Formula	Case	Method	Remark	Highest thermodynamically stable charge state [e]
monoclinic hafnium(IV) oxide	Ca–Sr complex (Ca_Hf–Sr_Hf)	HSE	the host may rearrange around Ca_Hf–Sr_Hf(0); shallow levels aren't counted	0